First-principles data

compound; space group; system; theory; remark; result
orthorhombic TaPd3(1 0 0); Pmmn; 9.1 Å thick layer; rev-vdW-DF2; -; WF 4.96 eV
rhombohedral InSnTe; R-3m; sheet, 1L; PET-OMAD-S+D3(BJ) (machine-learned potential); -; formation energy -0.04 eV per atom
monoclinic TiSnSe4; C2/m; sheet, 1L; HSE06+D3(BJ); doubtful: the cells may differ in a second way, such as a distortion that only some of them made, so their differences needn't come from the stated change; WF 6.06 eV
monoclinic Ba2V2O7; C2/m; -; r2SCAN meta-GGA; doubtful; electron band mass 2.61 mₑ
La2PTe; R-3m; S substituting for Te, 1 in 7; r2SCAN+SOC; -; DOS near E_F (about ±0.4 eV) 0.411 states/eV per atom
orthorhombic Bi6Sb6O6AsS11; Cmm2; -; HSE06+D3(BJ); -; calculated E_gap (HOMO-LUMO) 0.000 eV
monoclinic CoMnS3(0 1 0); P2_1/m; 9.8 Å thick layer; HISS; -; net magnetic moment μ 0.67 μB per atom
tetragonal Ba2HfSe4(1 0 0); I4/mmm; 7.7 Å thick layer; HISS; -; conduction band minimum below the vacuum level 3.02 eV